compound & space group & case & method & lowest phonon frequency at 35% shear strain (small-supercell wavevectors, translational modes excluded, negative if imaginary) [THz] \\
\hline
BAs & F-43m & under a constant hydrostatic tension of 2 GPa, in shear on (111) along [11-2], other stresses relaxed, stress and strain counted from the hydrostatic state & r2SCAN & 3.92 \\